Calculated properties

crystal	symmetry	case	functional	remark	result
pyrite-type PdN₂	Pa-3	vanadium atom occupying a Pd lattice site, 1/16 substitution	r²SCAN	doubtful: the moment doesn't fit the electron count, so bands are partly filled on this k-mesh	theoretical gap between filled and empty levels 0.000 eV
Sb4SSeTe4	-	sheet	HSE	-	theoretical widest gap near the Fermi level 1.125 eV; theoretical gap between filled and empty levels 1.125 eV
Zr₆MnSn₂	P-62m	-	r²SCAN	-	formation energy -0.36 eV/atom
Hf6GeAs2	P31m	Nb substituting for Hf (12-fold site), 1 in 18	GGA-PBEsol	-	substitution energy 0.42 eV
Ta₂SnO₆	C2/m	(010) surface, film 7.7 angstroms in thickness	GGA-PBEsol	-	ionization energy 5.65 eV
La₄Sc	-	(110)-cut slab, slab thickness ca. 8 Å, Miller indices {100} referred to the underlying cubic lattice	GGA-PBEsol	-	work function 2.96 eV
Ba₂TiFeO₆	Fm-3m	-	HSE	-	density of states within about 0.4 eV of the Fermi level 0.136 states/eV per atom; spin polarisation near the Fermi level 92.30 %; largest spin moment on one atom 3.806 μB
HfVO₄	C2/m	(100) surface, film 12.1 angstroms in thickness	r²SCAN	-	electron affinity 4.24 eV
KZnP	P63/mmc	Te substituting for P, 1 in 8	r2SCAN+rVV10	-	substitution energy 0.76 eV
CdSnSe₂	P-1	neutral Cd on the Sn site (site 2 of 2), 24-atom host supercell, chemical potentials taken from the elemental phases	HSE	doubtful: it includes the strain energy of another functional's geometry	formation energy -0.42 eV
Li₃AlGa₂O₆	C2/m	-	SevenNet-0 (machine-learned potential)	-	bulk modulus 125 GPa
half-Heusler ZrNiGe	F-43m	(110) surface, 4.1 Å film	HSEsol+SOC	-	ionization energy 4.09 eV